Calculated properties

When the reaction W-O + HCl → W-Cl + H-O of one molecule with one W-O bond in amorphous WO3 network (initial state with the molecule next to one representative site: d(W–O) = 1.81 Å, ∠W–O–W = 124°, attacked W neighbors 4 O, leaving O neighbors 2 W) is calculated with r²SCAN+rVV10 (remark: a learned potential made the glass; its cells are open ones, with large voids), the distance from the attacked W to the leaving O is 1.81 Å, the distance from the attacked W to the molecule's Cl is 4.24 Å, the distance from the molecule's Cl to the transferred H is 1.30 Å and the distance from the leaving O to the transferred H is 3.18 Å.